| compound | system | functional | remark | O K-edge absorption intensity at the top of peak 1 of 4 (as a cross section) [Mb] | X-ray absorption cross-section σ at the 2nd of 4 O K-edge peaks [Mb] | absolute height of the 3rd of 4 oxygen K-edge absorption peaks [Mb] | cross section at the 4th of 4 maxima in the O K-edge XANES [Mb] |
|---|---|---|---|---|---|---|---|
| a-InGaZnO₄ at a low density of 5.24 g/cm³ | O atom (neighbours Ga at 1.85 Å (which has 4 O), Zn at 1.94 Å (4 O), In at 2.15 Å (4 O); 2.47 Å from the defect) at an O vacancy (charge +2; the missing O was bonded to 1 In, 1 Ga and 1 Zn; nearest metals In at 2.3 Å, Zn at 2.4 Å, Ga at 2.8 Å, In at 3.1 Å and Ga at 3.4 Å), 1 eV broadening, energy scale calibrated to ZnO's measured peak | LAK with a full core hole on r²SCAN geometries | not checked against measurements; a learned potential made the glass | 0.89 | 0.76 | 0.81 | 0.43 |